First-principles data

DFT (LDA) run on monoclinic (P21/c) ZrO2 with Ti on 37.5% of the cation sites, stress-free, one quasi-random Zr20Ti12O64 cell finished: tr(ε^S)/3 (static, relative) = 24.5, lowest principal clamped static permittivity ε^S = 18.3, second-largest principal static permittivity at constant strain = 25.4, largest principal low-frequency dielectric constant, clamped (fixed strain) = 29.7